Computed values

1. NbMo4Si (Amm2), +2% uniaxial strain along [001], other dimensions held: DFT-r2SCAN DOS within ~0.2 eV of E_F 0.801 states/eV per atom, strain energy 6.619 meV/atom, uniaxial stress (tension positive) 6.770 GPa